Computed values

SevenNet-l3i5 (machine-learned potential) run on cubic PtBiAs (P213) finished: GH = 22.09 GPa, VRH-averaged elastic modulus E = 61.52 GPa, C11 = 127.7 GPa, C12 = 79.19 GPa, C44 = 20.74 GPa, ω_max(Γ) of the simulation cell = 177.1 cm⁻¹